Task: estimate the revPBE result for Ga5AlPAs5 (space group P3m1) (remark: doubtful: it includes the strain energy of another functional's geometry).
Answer: formation enthalpy -0.38 eV atom⁻¹

Q: What does DFT (PBE) give for Cd3Zn3S4Se2 (space group P3m1) ((0001)-plane biaxial strain: -2%)?
A: The average electron effective mass is 0.11 m_e.

Task: estimate the DFT (r2SCAN) result for CuAlTi2O6 (space group R3) (-2.25% biaxial strain in the (0001) plane) (remark: doubtful).
Answer: average electron effective mass 2.97 m_e

Task: estimate the PBEsol+D3(BJ) result for NaMg4LaBi4 (space group P2/m).
Answer: directionally averaged hole effective mass (harmonic mean) 0.167 m_e

Task: estimate the revTPSS result for TaVCN (space group R3m) (cell parameters taken from TaNbCN).
Answer: electronic DOS in a window of about ±0.2 eV centered on the Fermi energy 0.497 states/eV per atom and mean Fermi velocity ⟨vF⟩ 4.142 10⁵ m/s

Task: estimate the DFT (PBE) result for TiNbRu2 (space group P4/mmm) ((001)-plane biaxial strain: +2%).
Answer: electronic DOS in a window of about ±0.2 eV centered on the Fermi energy 0.979 states/eV per atom, mean Fermi velocity ⟨vF⟩ 3.291 10⁵ m/s, strain energy 9.608 meV/atom and direction-averaged in-plane stress σip (positive for tension) 5.417 GPa

Task: estimate the DFT (PBEsol) result for γ-Zn3P2O8 (under uniaxial strain of -1% in the [010] direction).
Answer: lattice constant a 5.057 Å, b-axis lattice constant 8.361 Å, unit-cell parameter c 8.706 Å, theoretical density 4.015 g/cm³, average nearest-neighbor distance 1.642 Å and shortest Zn–X distance (X in the first shell) 1.939 Å
Experiment gives unstrained Zn3P2O8 (monoclinic, C2/c) a density of 3.83 g/cm³.

Q: What does DFT (r2SCAN) give for CoPt2NiSi4 (space group Pm) ((010)-plane biaxial strain: -1%)?
A: The volume per atom is 13.3 A^3/atom.

Task: estimate the DFT (PBEsol) result for Fe13Sn3 (space group Pm-3m).
Answer: volume per atom 12.5 A^3/atom

Q: What does hybrid DFT (HSE06) give for ZrTi3O8 (space group C222) (+3.6% shear strain between [100] and [010]) (remark: doubtful: the cells may differ in a second way, such as a distortion that only some of them made, so their differences needn't come from the stated change)?
A: The theoretical bandgap energy is 3.80 eV.

Q: What does PBE+D3(BJ) give for MgSeO (space group R3)?
A: The directionally averaged hole effective mass (harmonic mean) is 1.087 m_e.

Task: estimate the DFT (PBEsol) result for Al5Co2MnPtNi (space group Pm).
Answer: electronic DOS in a window of about ±0.2 eV centered on the Fermi energy 0.506 states/eV per atom, spin polarisation near the Fermi level -8.67 % and largest local spin magnetic moment μ_spin 1.182 μB

Task: estimate the revPBE result for MnSe2 (space group Pa-3).
Answer: magnetization M 0.35 μB/atom
In the lab, MnSe2 (P-3m1) shows a saturation moment per atom of 1.3 μB (monolayer, film, approximate, MBE-grown on GaSe-seeded GaAs).

Q: What does DFT (LDA) give for a two-dimensional structure of MoReS4 (in-plane εxx = εyy = -0.75%)?
A: The vacuum work function is 4.61 eV.

Q: What does DFT (PBEsol) give for CsRbAgBiCl6 (space group F-43m)?
A: The theoretical bandgap energy is 1.58 eV.

Task: estimate the DFT (PBE) result for A15 V3Ga (space group Pm-3n).
Answer: formation enthalpy -0.18 eV atom⁻¹